DFT results

Formula  Space group  Method  Result
Cu3FeS4  P-43m  r²SCAN  elastic stiffness constant C11 80.6 GPa; elastic stiffness constant C12 25.3 GPa; elastic stiffness constant C44 20.6 GPa
trigonal BaSi2  P-3m1  r²SCAN  average volume of barium atoms by Bader partitioning 27.5 Å^3; average volume of silicon atoms by Bader partitioning 24.5 Å^3
PtSnSe4  C2/m  r2SCAN+rVV10  ratio of bulk to shear moduli (K/G) 1.64; longitudinal acoustic velocity 3.25 km/s; shear wave velocity 1.89 km/s; mean acoustic wave velocity 2.09 km/s; Debye temperature (Θ_D) 217 K; minimum lattice thermal conductivity κ_min 0.47 W/mK
CsAg2(SeO3)2  P-1  r²SCAN  average electron effective mass 6.50 m_0
Y8Ni2S  C2/m  r²SCAN  volume per atom 27.0 Å3/atom
Mg7Au  Fm-3m  r²SCAN  real part of the relative permittivity at 633 nm -29; imaginary permittivity ε″ at 633 nm 12
Y2Ag3BiS6  C2/m  r²SCAN  energy above the convex hull 29 meV atom⁻¹; crystal binding energy relative to isolated atoms 4.19 eV per atom; ρ_calc 5.75 g cm⁻³; spin-orbit-corrected formation energy per atom -1.093 eV per atom
Mn2NiAl  F-43m  r²SCAN  Mn 3d PDOS at E_F (states/eV/Mn atom) 0.50; Ni 3d PDOS at E_F (states/eV/Ni atom) 0.50; Al 3p PDOS at E_F (states/eV/Al atom) 0.24